DFT results

Al3AsSb2 [P3m1], -2.4% biaxial strain in the (0001) plane, other dimensions held / PET-MAD-S 1.6 (machine-learned potential) / E(ε) − E(0) 13.78 meV/atom / average of the two in-plane principal stresses (tension taken as positive) -3.541 GPa
dipotassium sulfide [Fm-3m], +1% axial strain in the [111] direction / PET-OMAD-S (machine-learned potential) / E(ε) − E(0) 0.249 meV/atom / σ_uniaxial (tensile > 0) 0.242 GPa
AlB2N3 [P3m1], +1% biaxial strain in the (11-20) plane / LDA / E(ε) − E(0) 3.333 meV/atom / average of the two in-plane principal stresses (tension taken as positive) 7.251 GPa
Ag2HgSiSe4 [I-42m], shear strain of +6.75% between the [110] and [001] directions / r²SCAN / E(ε) − E(0) 6.310 meV/atom / shear stress component 1.171 GPa
Pb3CdSe4 [C2/m], (010) biaxial strain, ε = -2.25% / LDA / E(ε) − E(0) 8.884 meV/atom / average of the two in-plane principal stresses (tension taken as positive) -2.488 GPa
aluminum nitride, (11-20) biaxial strain, ε = -2.25% / LDA / E(ε) − E(0) 13.76 meV/atom / average of the two in-plane principal stresses (tension taken as positive) -8.994 GPa
ordered Sn0.125Si0.875 [R3m], (0001) biaxial strain, ε = -3% / PET-MAD-S 1.6 (machine-learned potential) / E(ε) − E(0) 22.52 meV/atom / average of the two in-plane principal stresses (tension taken as positive) -5.771 GPa
Ti2GaN [R-3m], shear strain of +0.75% between the [1-100] and [0001] directions / PET-OMat-S (machine-learned potential) / E(ε) − E(0) 0.216 meV/atom / shear stress component 0.663 GPa
HfSc3Ta4Ga4 [I4mm], -1.5% axial strain in the [100] direction / SevenNet-0 (machine-learned potential) / E(ε) − E(0) -0.502 meV/atom / σ_uniaxial (tensile > 0) 0.456 GPa
ordered Hg0.4Zn0.6S0.4Te0.6 [R3m], (10-10) biaxial strain, ε = +0.5% / Stillinger-Weber (force field) / E(ε) − E(0) 0.392 meV/atom / average of the two in-plane principal stresses (tension taken as positive) 0.469 GPa
GaAl5PAs5 [P3m1], (0001) biaxial strain, ε = +2.4% / PBEsol / E(ε) − E(0) 12.84 meV/atom / average of the two in-plane principal stresses (tension taken as positive) 3.691 GPa
ordered AcLuTe2.5S0.5 [Cm], (010) biaxial strain, ε = -2.4% / r²SCAN / E(ε) − E(0) 12.38 meV/atom / average of the two in-plane principal stresses (tension taken as positive) -2.567 GPa
wurtzite ZnS [P63mc], +2.25% shear strain between [0001] and [1-100] / Stillinger-Weber (force field) / E(ε) − E(0) 0.647 meV/atom / shear stress component 0.473 GPa
ordered Sn0.3Si0.7 [I-4m2], -1.5% axial strain in the [110] direction / SevenNet-l3i5 (machine-learned potential) / E(ε) − E(0) 1.166 meV/atom / σ_uniaxial (tensile > 0) -1.000 GPa
GeSc2Te4 [R-3m], (0001) biaxial strain, ε = +1.5% / r2SCAN+rVV10 / E(ε) − E(0) 3.567 meV/atom / average of the two in-plane principal stresses (tension taken as positive) 1.282 GPa
LaNiAl4Ge2 [R-3m], (0001) biaxial strain, ε = -1% / MACE-MPA-0 (machine-learned potential) / E(ε) − E(0) 1.582 meV/atom / average of the two in-plane principal stresses (tension taken as positive) -1.296 GPa
chalcopyrite magnesium silicon phosphide, shear strain of +0.75% between the [100] and [001] directions / r²SCAN / E(ε) − E(0) 0.207 meV/atom / shear stress component 0.424 GPa
Ag2PbBr4 [C2/m], (010) biaxial strain, ε = +1.5% / PBEsol / E(ε) − E(0) 0.756 meV/atom / average of the two in-plane principal stresses (tension taken as positive) 0.248 GPa
ScAlN2 [P3m1], -2.25% uniaxial strain along [11-20], other dimensions held / OFR2 / E(ε) − E(0) 5.198 meV/atom / σ_uniaxial (tensile > 0) -6.459 GPa
RbLiZnF6 [P312], -1.5% axial strain in the [0001] direction / BEEF-vdW / E(ε) − E(0) 0.450 meV/atom / σ_uniaxial (tensile > 0) -0.308 GPa
InSiTe3 [P-31m], -2.4% axial strain in the [1-100] direction / rVV10 / E(ε) − E(0) 3.615 meV/atom / σ_uniaxial (tensile > 0) -1.539 GPa
SrW2O6 [C2/m], -1.5% biaxial strain in the (001) plane, other dimensions held / BLYP / E(ε) − E(0) 6.330 meV/atom / average of the two in-plane principal stresses (tension taken as positive) -4.708 GPa
In4N2PSb [P3m1], (0001) biaxial strain, ε = -2% / r2SCAN+D3(BJ)-ATM (remark: doubtful) / E(ε) − E(0) 6.234 meV/atom
calcia, +0.8% axial strain in the [110] direction / PBEsol / E(ε) − E(0) 0.452 meV/atom / σ_uniaxial (tensile > 0) 1.517 GPa